[r2SCAN+rVV10] rubidium europium iodide Rb2EuI4 (space group Pbam): average Rb Bader charge = 0.83 e, average Eu Bader charge = 1.48 e, average I Bader charge = -0.79 e
[r²SCAN] RhIrZnGe (space group F-43m): average Rh Bader charge = -0.37 e, average Ir Bader charge = -0.82 e, average Zn Bader charge = 0.61 e, average Ge Bader charge = 0.58 e
[r²SCAN] CuGeON (space group Pmc21): average Cu Bader charge = 0.51 e, average Ge Bader charge = 2.32 e, average O Bader charge = -1.30 e, average N Bader charge = -1.52 e
[r²SCAN] actinium magnesium mercury hydride AcMgHgH (space group P4/nmm): average Ac Bader charge = 1.75 e, average Mg Bader charge = 1.30 e, average Hg Bader charge = -2.31 e, average H Bader charge = -0.75 e
[r²SCAN] ZnTeO3 (space group P21/c): average Zn Bader charge = 1.37 e, average Te Bader charge = 2.37 e, average O Bader charge = -1.25 e
[r2SCAN+rVV10] rubidium lead zirconium selenide Rb2PbZrSe4 (space group P2/m): average Rb Bader charge = 0.79 e, average Pb Bader charge = 0.96 e, average Zr Bader charge = 2.06 e, average Se Bader charge = -1.15 e
[r2SCAN+rVV10] cesium sodium tin bromide CsNaSn2Br6 (space group R3): average Cs Bader charge = 0.87 e, average Na Bader charge = 0.88 e, average Sn Bader charge = 1.17 e, average Br Bader charge = -0.68 e
[r²SCAN] LaRhF7 (space group P21/c): average La Bader charge = 2.43 e, average Rh Bader charge = 2.08 e, average F Bader charge = -0.64 e
[r²SCAN] double perovskite Ba2ScOsO6: average Ba Bader charge = 1.58 e, average Sc Bader charge = 2.08 e, average Os Bader charge = 2.31 e, average O Bader charge = -1.26 e
[r²SCAN] La4P3O4 (space group Amm2): average La Bader charge = 2.01 e, average P Bader charge = -0.89 e, average O Bader charge = -1.35 e
[r²SCAN] niobium iron silicide NbFe4Si2 (space group P42/mnm): average Nb Bader charge = 1.21 e, average Fe Bader charge = -0.03 e, average Si Bader charge = -0.55 e
[r²SCAN] SrSn5 (space group Immm): average Sr Bader charge = 1.38 e, average Sn Bader charge = -0.28 e
[r²SCAN] Mn2Co2IrPtGa2 (space group P-4m2): average Mn Bader charge = 0.80 e, average Co Bader charge = 0.01 e, average Ir Bader charge = -1.36 e, average Pt Bader charge = -1.34 e, average Ga Bader charge = 0.55 e
[r²SCAN] Zr2MnFe intermetallic (space group P4/mmm): average Zr Bader charge = 1.09 e, average Mn Bader charge = -0.97 e, average Fe Bader charge = -1.21 e
[r²SCAN] LaNi4As3 (space group P4/mmm): average La Bader charge = 1.55 e, average Ni Bader charge = 0.07 e, average As Bader charge = -0.61 e
[r²SCAN] neodymium tantalum oxide Nd3TaO7 (space group C2221): average Nd Bader charge = 2.22 e, average Ta Bader charge = 3.03 e, average O Bader charge = -1.38 e
[r²SCAN] Ba6Rh2Ag intermetallic (space group C2/m): average Ba Bader charge = 0.88 e, average Rh Bader charge = -1.84 e, average Ag Bader charge = -1.58 e
[r2SCAN+rVV10] ZrTeS2 (space group P21/m): average Zr Bader charge = 2.04 e, average Te Bader charge = -0.03 e, average S Bader charge = -1.01 e
[r²SCAN] K2Zr(OH)6 (space group R-3): average K Bader charge = 0.87 e, average Zr Bader charge = 2.73 e, average O Bader charge = -1.34 e, average H Bader charge = 0.60 e
[r²SCAN] TiPd3Pt6 intermetallic (space group P21/m): average Ti Bader charge = 1.67 e, average Pd Bader charge = 0.09 e, average Pt Bader charge = -0.33 e
[r²SCAN] strontium germanide Sr2Ge (space group P63/mmc): average Sr Bader charge = 1.23 e, average Ge Bader charge = -2.46 e
[r²SCAN] SrMg11Ni (space group C2/m): average Sr Bader charge = 1.25 e, average Ni Bader charge = -5.72 e
[r2SCAN+U] sodium lead neptunium iodide Na2PbNpI8 (space group P2/m): average Na Bader charge = 0.87 e, average Pb Bader charge = 1.05 e, average Np Bader charge = 1.96 e, average I Bader charge = -0.59 e
[r²SCAN] calcium platinum aluminum germanide Ca2PtAl4Ge2 (space group I4/mmm): average Ca Bader charge = 1.34 e, average Pt Bader charge = -4.93 e, average Al Bader charge = 1.75 e, average Ge Bader charge = -2.37 e